DFT results

KIn₂TiCl₆ in P1̄, #2 | r2SCAN+U+rVV10 | nearest neighbours (Ti–Cl) 2.39 Å | nearest neighbours (In–Cl) 2.96 Å | nearest neighbours (K–Cl) 3.05 Å